First-principles data

Crystal & Symmetry & Case & Theory & Remark & E_f [eV] \\
\hline
Ir4InSe8 & I-4m2 & neutral In interstitial, 26-atom cell, from the pure elements & DFT-r2SCAN & - & -0.64 \\
hexagonal Ga2Ni4ScTi & P-6m2 & neutral vacancy on the Ni sublattice (next to 3 Ga, 4 Ni, 3 Sc and 1 Ti), 32-atom cell, from the pure elements & DFT-PBEsol & - & 1.34 \\
triclinic C4GaV8 & P-1 & neutral vacancy on the vanadium sublattice (site 1 of 4), 26-atom cell, from the pure elements & DFT-r2SCAN & - & 3.65 \\
HfZrAsP & P-3m1 & neutral Hf vacancy, 32-atom cell, from the pure elements & PET-OMAD-S (machine-learned potential) & - & 3.36 \\
tetragonal CaGe2PdRu & I-4m2 & neutral Ge interstitial, 25-atom cell, from the pure elements & DFT-HSE06 & doubtful: it includes the strain energy of another functional's geometry & 3.72 \\
tetragonal Pd8Ti & I4/mmm & neutral N at an interstitial site, 27-atom cell, Pd-rich & MACE-MPA-0 (machine-learned potential) & - & 0.63 \\
tetragonal CuRh4Zn3 & I4/mmm & neutral Rh-on-Cu antisite defect, 32-atom cell, from the pure elements & SOGGA & doubtful: it includes the strain energy of another functional's geometry & 0.04 \\
orthorhombic Cs2O3Zr & Cmcm & neutral vacancy on the O sublattice (6-fold site), 36-atom cell, from the pure elements & SevenNet-l3i5+D3(BJ) (machine-learned potential) & - & 5.83 \\
rhombohedral Al4As3GaP2 & R3m & neutral As-on-Ga antisite defect, 70-atom cell, from the pure elements & DFT (LDA) & doubtful: it includes the strain energy of another functional's geometry & 2.03 \\
tetragonal CdNaSb & P4/nmm & neutral vacancy on the Cd sublattice, 24-atom cell, from the pure elements & r2SCAN+D3(BJ) & doubtful: it includes the strain energy of another functional's geometry & 1.10 \\
cubic Al2COSc6 & Fm-3m & neutral vacancy on the Sc sublattice, 30-atom cell, from the pure elements & DFT-PBEsol & - & 2.99 \\
Mo2CoAl9 & P1 & neutral Al vacancy (site 2 of 5), 36-atom cell, from the pure elements & DFT-HSE06 & doubtful: it includes the strain energy of another functional's geometry & 1.89 \\
cubic As3Mg4 & I-43d & neutral vacancy on the As sublattice, 56-atom cell, Mg-rich & DFT-HSE06 & doubtful: it includes the strain energy of another functional's geometry & -2.12 \\
monoclinic Au2MgO4 & C2/c & neutral vacancy on the Au sublattice, 28-atom cell, from the pure elements & DFT-r2SCAN & - & 3.53 \\
TaSnPtS6 & - & neutral S vacancy (next to 1 Pt and 2 Sn) in a sheet, 27-atom cell, from the pure elements & DFT-PBEsol & - & 0.38 \\
orthorhombic Ag2MnSbSe4 & Pmn21 & neutral vacancy on the Sb sublattice, 32-atom cell, from the pure elements & DFT-PBEsol & - & 1.18 \\
tetragonal Pd9TaZn2 & P4/mmm & neutral Pd-on-Ta antisite defect, 48-atom cell, from the pure elements & DFT-HSE06 & doubtful: it includes the strain energy of another functional's geometry & 2.96 \\
orthorhombic Au13Pd3 & Amm2 & neutral vacancy on the Pd sublattice (next to 11 Au and 1 Pd), 32-atom cell, Pd-rich & DFT-HSE06 & doubtful: it includes the strain energy of another functional's geometry & 1.16 \\
triclinic Ge3STe2 & P1 & neutral vacancy on the Te sublattice (site 1 of 4), 48-atom cell, from the pure elements & SevenNet-0 (machine-learned potential) & - & 0.87 \\
Ca2AgIn8 & P4/mmm & neutral Ca vacancy, 33-atom cell, from the pure elements & DFT-PBEsol & - & 1.84 \\
trigonal AlAsGaP & P3m1 & neutral Al-on-P antisite defect, 36-atom cell, from the pure elements & PBEsol+D3(BJ) & doubtful: it includes the strain energy of another functional's geometry & 3.88 \\
tetragonal AgIn4Ni & P4/mmm & neutral vacancy on the Ag sublattice, 24-atom cell, from the pure elements & DFT-PBEsol & - & 0.56 \\
tetragonal CaGe2Rh2 & I4/mmm & neutral vacancy on the Ge sublattice, 25-atom cell, from the pure elements & DFT-r2SCAN & - & 3.07 \\
monoclinic Ga2GeMg3O8 & Cm & neutral vacancy on the O sublattice (site 8 of 8), 28-atom cell, from the pure elements & r2SCAN+D3(BJ)-ATM & - & 6.37 \\